Simulation summary

Formula & System & Method & Remark & Mean out-of-plane polar cation-anion offset in the bulk [Å] \\
\hline
a shorted capacitor of polar (Pca21) Hf0.5Zr0.5O2 (001) between W(110) electrodes & 6 cation planes thick, ordered alloy, bcc W strained to fit the film, abrupt single-domain model, polarization counted from cubic fluorite & r2SCAN+rVV10 & not checked against measurements & 0.29 \\